DFT results

SrTeO4 (space group I41/a), neutral O vacancy, 24-atom cell, from the pure elements / HSE06 hybrid DFT (remark: doubtful: it includes the strain energy of another functional's geometry) / ΔEf: 1.15 eV
ZrNbTe4 (space group P-3m1), point defect Vac_Zr^0, 24-atom cell, from the pure elements / PET-MAD-S 1.6 (machine-learned potential) (remark: doubtful: it includes the strain energy of another functional's geometry) / ΔEf: 4.74 eV
Mg4Pt2PdAu (space group R-3m), point defect Vac_Mg^0 (14-fold site), 32-atom cell, from the pure elements / HSE06 hybrid DFT (remark: doubtful: it includes the strain energy of another functional's geometry) / ΔEf: 2.72 eV
HfTi2O6 (space group P1), point defect Vac_O^0 (site 1 of 6), 36-atom cell, from the pure elements / r2SCAN meta-GGA / ΔEf: 5.29 eV
MgVF6 (space group R-3), neutral Mg vacancy, 32-atom cell, from the pure elements / r2SCAN meta-GGA (remark: doubtful: the run may have ended in a false, metastable or unconverged electronic or spin state) / ΔEf: 7.61 eV
Sr4TiCoO8 (space group Cmmm), point defect O_i^0, 28-atom cell, from the pure elements / HSE06 hybrid DFT / ΔEf: 0.97 eV
Ti3Ir2Pd (space group P4/mmm), neutral Ir vacancy, 24-atom cell, from the pure elements / r2SCAN meta-GGA / ΔEf: 2.64 eV
ScZnSn (space group Pnma), point defect Zn_Sn^0, 24-atom cell, from the pure elements / DFT (PBEsol) / ΔEf: 0.30 eV